compound	symmetry	case	theory	remark	result
surface dissociation step CH₃Cl* + * → CH₃* + Cl* on Al/Ir-terminated IrAl(110)	-	-	harmonic transition-state theory on r²SCAN+rVV10//rev-vdW-DF2	the same calculation in rev-vdW-DF2 missed its lab check on barriers	lg(k_fwd/s⁻¹) at 200 °C 5.3; lg(k_fwd/s⁻¹) at 300 °C 6.8; lg(k_fwd/s⁻¹) at 400 °C 7.9; lg(k_rev/s⁻¹) at 300 °C, site-normalised, unit coverages -3.2; log₁₀ of the surface reaction probability per collision from the gas phase at 300 °C -3.8
indium zinc oxide (amorphous, 2 In per 1 Zn)	-	O atom (bonded to 4 In; 3.90 Å from the defect) at interstitial H (charge +1; as a hydroxyl; nearest metals Zn at 2.3 Å, In at 2.6 Å, In at 2.7 Å, In at 2.8 Å and In at 2.8 Å)	DFT-r2SCAN	such values missed their lab check; a learned potential made the glass	¹⁷O quadrupolar coupling constant C_Q -3.06 MHz; η (EFG) 0.80
SiF₂I(ads) → SiFI(ads) + F(ads) on Ni-terminated δ-Ni₂Si(100) (axes b < a < c)	-	-	harmonic transition-state theory on r²SCAN+rVV10//rev-vdW-DF2	the same calculation in rev-vdW-DF2 missed its lab check on barriers; a bond is so stretched that an adsorbate may be little more than its pieces	lg(k_fwd/s⁻¹) at 200 °C -1.8; lg(k_fwd/s⁻¹) at 300 °C 0.8; lg(k_fwd/s⁻¹) at 400 °C 2.5
gas-phase dissociation RuCp(SiH3)(CO)2⁺ → RuCp(SiH3)(CO)⁺ + CO	-	-	ωB97M-V//ωB97X-D3(BJ)	not checked against measurements	reaction energy for dissociation at 0 K 1.21 eV
unimolecular decomposition of the isolated Te(SH)₂ cation to Te(SH) + SH⁺	-	-	ωB97M-V//ωB97X-D3(BJ)	not checked against measurements	reaction energy for dissociation at 0 K 4.22 eV
bare palladium (111) facet	-	etch step XeF2(g) → F (on 3 Pd) + XeF (on 1 Pd) (XeF2 breaking its Xe-F bond), 1.05 nm² slab cell	r²SCAN+rVV10	not checked against measurements; r2SCAN+rVV10's magnetism here may be an artefact	ΔE_rxn (separated reactants → product) -1.84 eV
gaseous Ge(CH2SiMe3)Cl3	-	name: trichloro(trimethylsilylmethyl)germane	ωB97M-V without VV10//ωB97X-D3(BJ)	not checked against measurements	rotationally averaged electronic polarisability in the static limit 21.5 Å^3
regular Ga-O bonding site near the all-amorphous interface of HfO₂ on InGa₃Zn₂O₈	-	1.6 Å into the amorphous InGa3Zn2O8 from interface 2, total charge 0, reaction: Ga-O + H2O → Ga-OH + H-O	DFT-HSE06	one path at one site in one model; not checked against measurements	energy barrier from the initial state to the transition state 2.20 eV; barrier height for the reverse reaction 2.00 eV; reaction energy 0.20 eV
β-Ga2O3	C2/m	Li on Ga's site next to N on O's site, charge 0, at a 6-fold site of Ga and a 3-fold site of O, C1 symmetry	DFT-r2SCAN	-	length of the defect's N-O bond 1.373 angstrom; mean separation of the defect's lithium atom from 2 neighbouring oxygen atoms 1.954 angstrom; total spin magnetic moment 1 Bohr magnetons
InP	#216	shear plane (111), shear direction [112̄], isotropic tension held at 2 GPa, remaining stresses relaxed, with the hydrostatically expanded crystal as the stress and strain reference	DFT-r2SCAN	-	d_min(In–P) at peak stress (neighbor pairs of the unstrained lattice) 2.56 angstrom; length of the longest original In–P bond at the stress maximum 2.68 angstrom
bare NiSi(010), in the setting Pnma, whose b is the shortest axis	-	F atom (in CH2F; bonded to C) of reacted CH2F2 (split into CH2F (on Si) and F (on Si)), coverage 0.89 per nm²	PBEsol ΔSCF on r²SCAN+rVV10 geometries	its lab check passed, but had no case like this; the thin slab distorts; the surface is metastable, as it has a lower form; other products may be lower	BE(F 1s) relative to the Fermi edge with single-line experimental calibration 685.46 eV
a-Si₃N₄ surface bearing 4.3 NH₂ groups and 4.3 NH groups per nm²	-	tricarbonyl(trimethylenemethane)ruthenium adsorbed on a full inhibitor layer of CF3COOH (bound by CF3COOH + NH2* → C2O2F3* + NH3; 3.4 per nm²), less one molecule per cell,, 1.16 nm² slab cell, gas phase at 10 Pa	transition-state theory on HSE06-D3(BJ)//r²SCAN+rVV10	not checked against measurements; one patch of a glass that a learned potential made; the slab has a lower form; with estimated vibrations	log10 of the fractional coverage of physisorbed or chemisorbed intact molecules in equilibrium with the gas at 250 °C, not counting reactions -8.1